{"compound": "PtCo3", "space_group": "Pmmn", "method": "r2SCAN", "unscreened plasma energy of free electrons [eV]": 5.48, "least unscreened plasma energy over polarisations [eV]": 5.36, "plasmonic quality −ε1/ε2 at 633 nm": 0.27, "sunlight absorbed by an opaque piece [%]": 31, "daylight through a 10 nm film [%]": 12, "width of hyperbolic range [eV]": 0.00}